monoclinic HfO2 (space group P21/c), vanadium (V, which isn't a vacancy) on Hf's site, charge +2, spin 1/2, about C1 symmetry, nucleus: V with 6 O at 1.73 to 2.25 Å, part of the defect, 2.85 Å from the atom with the most spin
functional: hybrid DFT (HSE06)
remark: transition-metal guests' couplings missed their lab check; a lower, rearranged state exists
isotropic ⁵¹V hyperfine coupling a: -3.81 MHz
axial ⁵¹V hyperfine coupling b (A∥ = a + 2b): 0.86 MHz